bare WC(0001), ending in W, ordered monolayer of the thiol C6H6S (R-SH → RS* + ½ H2, R = phenyl), 3.42 molecules per nm², 1 per cell by rev-vdW-DF2 (remark: a ring has leant over, and binds through its carbons) → average number of bonds to the surface 8 per molecule, mean bond length between adsorbate C and surface W 2.37 Å, mean bond length between adsorbate S and surface W 2.54 Å
clean Ru(10-10) single-crystal surface, ordered monolayer of the amine C6H7N (R-NH2 → RNH2*, R = phenyl), 3.49 molecules per nm², 2 per cell by rev-vdW-DF2 (remark: a ring has leant over, and binds through its carbons) → average number of bonds to the surface 3 per molecule, mean bond length between adsorbate N and surface Ru 2.23 Å, mean bond length between adsorbate C and surface Ru 2.31 Å
bare SnO2(110) in the rutile structure, ordered monolayer of the phosphonic acid C6H7O3P (R-PO(OH)2 → RPO3H* + H*, R = phenyl, H* on a surface anion), 4.66 molecules per nm², 2 per cell by rev-vdW-DF2 (remark: sensitive to the slab's thickness; not every molecule is bonded to the surface; protons moved, so the layer isn't quite the equation's product) → average number of bonds to the surface 1 per molecule, mean bond length between adsorbate O and surface Sn 2.15 Å